Computed values

At the r²SCAN+rVV10 level, a Cl atom (in Cl3Si; bonded to Si; one of 2 alike) of reacted SiCl4 (split into Cl3Si (on Pd) and Cl (on Pd)) on bare Pd(111) (coverage 0.95 per nm²) (remark: other products may be lower) shows a bond length Cl-Si of 2.10 Å and a height above the adsorbate-free surface's top heavy atom of 2.9 Å.